First-principles data

Q: What does r²SCAN+rVV10 with HSE06 band edges give for orthorhombic BaZnF4(110) with an orthorhombic Ag3Sn(100) overlayer (remark: this method failed a lab check: a barrier's change between two metals on one substrate)?
A: The ΦBn is 2.83 eV and the ΦBp is 4.33 eV.

Q: What does r²SCAN with HSE06 band edges give for Sc5Si3 on InAlP2(110) (remark: this method failed its lab check)?
A: The ΦBn is 0.72 eV and the ΦBp is 1.52 eV.

Task: estimate the r²SCAN+rVV10 with HSE06 band edges result for the orthorhombic Rb2S3(110)/cubic Si(111) interface.
Answer: valence band step from the substrate to the film -0.78 eV and conduction band step from the substrate to the film 0.50 eV

Q: What does r²SCAN+rVV10 give for Ta(110) on Al2O3(100) (β-gallia structure) (remark: this method failed a lab check: a work of adhesion's change between two substrates)?
A: The W_sep is 0.79 J/m², the work of adhesion (limited to the metal's work of cohesion) is 0.79 J/m² and the equilibrium contact angle is 136 °.

Q: What does r²SCAN+rVV10 give for body-centered cubic W(110) on top of tetragonal InGaSb2(100) [zincblende (110)]?
A: The shortest film–substrate distance is 2.53 Å and the interface dipole is 0.78 eV.

Q: What does r²SCAN+rVV10 with HSE06 band edges give for orthorhombic SrZnO2(001) with a hexagonal WC(11-20) overlayer (remark: this method failed a lab check: a barrier's change between two metals on one substrate)?
A: The ΦBn is 0.69 eV and the ΦBp is 3.17 eV.

Task: estimate the r²SCAN+rVV10 with HSE06 band edges result for Pnma YF3(010) on R-3m RbLaS2(10-14).
Answer: valence band step from the substrate to the film -5.12 eV and conduction band step from the substrate to the film 1.77 eV

Task: estimate the r²SCAN+rVV10 result for cubic SnF3(100) on top of orthorhombic RuSb2(010).
Answer: W_sep 0.47 J/m², shortest film–substrate distance 2.37 Å and interface dipole 0.93 eV

Q: What does DFT-HSE06 give for the cubic CuCl(110)/cubic SiGe(110) interface, fit 2 (remark: this method missed its lab check)?
A: The valence band step from the substrate to the film is -0.52 eV and the conduction band step from the substrate to the film is 0.81 eV.

Task: estimate the r²SCAN+rVV10 with HSE06 band edges result for tetragonal BaS3(001) with a tetragonal Ti5Si4(001) overlayer (remark: this method failed a lab check: a barrier's change between two metals on one substrate).
Answer: ΦBn 0.93 eV and ΦBp 1.52 eV

Task: estimate the DFT-r2SCAN result for Ag on c-BN(001).
Answer: interfacial energy σ 5.73 J/m²

Q: What does r²SCAN+rVV10 with HSE06 band edges give for the orthorhombic SrHfO3(001)/orthorhombic Sb2Se3(100) interface?
A: The valence band step from the substrate to the film is -1.80 eV and the conduction band step from the substrate to the film is 2.60 eV.

Task: estimate the DFT-r2SCAN result for an a-La0.8Mg0.2O1.02N0.25/GaN stack (remark: a learned potential made the glass).
Answer: density ρ of the insulating film 5.625 g/cm³ and insulator ε∞ 4.624

Task: estimate the r²SCAN+rVV10 result for rhombohedral MoS2(0001) on top of tetragonal SnO2(101).
Answer: W_sep 0.45 J/m², shortest film–substrate distance 2.86 Å and interface dipole -0.56 eV

Q: What does DFT-r2SCAN give for an YH2 contact to Si(111)?
A: The interfacial energy σ is -0.07 J/m².

Task: estimate the DFT-r2SCAN result for the Fe–Pb bimetal interface.
Answer: interfacial energy γ 1.024 J/m² and work of separation W_sep 1.804 J/m²